First-principles data

formula; space group; system; functional; remark; surface energy γ [J/m^2]
Pd5B; P21/c, no. 14; (102) facet; RPBE; -; 1.20
Cs3P2I9; P-3m1; (11-20) surface; r2SCAN+rVV10; -; 0.21
KPd2; Fd-3m, no. 227; (331) facet; DFT-r2SCAN; -; 0.82
Nb2VC2; R-3m, no. 166; (01-18) facet; DFT-r2SCAN; -; 2.30
Gd4CCl5; C2/m; (100) surface; DFT-r2SCAN; -; 0.16
ordered Zr0.5Ti1.5Sb; I4mm, no. 107; (112) facet; DFT-r2SCAN; -; 1.35
Th2In; I4/mcm, no. 140; (332) facet; r2SCAN+rVV10; -; 1.34
ZnAs2; P21/c; (210) surface; DFT-r2SCAN; -; 0.51
Y3Cu2Al7; R-3m, no. 166; (10-10) facet; DFT-r2SCAN; -; 1.42
Fe2P-type Pt2Ge; -; (20-21) facet; DFT-r2SCAN; -; 1.24
Rh4AlGe3; R3, no. 146; (2-1-13) facet; DFT-r2SCAN; -; 1.45
Cu6ZnAl3; P3m1, no. 156; (11-22) facet; DFT-r2SCAN; perhaps lowered by a distortion; 0.52
Ca7MnV8O16; C2, no. 5; (10-1) facet; DFT-r2SCAN; -; 1.75
ordered Ga0.75Al0.25P; P-43m, no. 215; (331) facet; r2SCAN+rVV10; may be polar; 1.34
PbCu16Cd7Si8Se24S8; Cm; (001) surface; DFT-r2SCAN; -; 0.47
β-SrSi2; I41/amd; (101) surface; DFT-r2SCAN; -; 0.77
SnSe2; I4/mcm, no. 140; (201) facet; r2SCAN+rVV10; -; 0.32
U2Al; P6/mmm, no. 191; (21-30) facet; DFT-r2SCAN; -; 1.51
Ti2NbPd; Fm-3m, no. 225; (111) facet; DFT-r2SCAN; -; 2.23
SrPd5; P6/mmm, no. 191; (30-31) facet; DFT (LDA); -; 1.63
Zr2Zn2In; Cmmm, no. 65; (061) facet; DFT-r2SCAN; -; 1.69
Sm4PdO7; P-1, no. 2; (100) facet; DFT-r2SCAN; -; 0.97
Cu2ScO4; C2/c, no. 15; (10-1) facet; DFT-r2SCAN; -; 1.62
ordered Ba0.875Sr0.125PtTeO6; P312, no. 149; (0001) facet; DFT-r2SCAN; may be polar; 1.77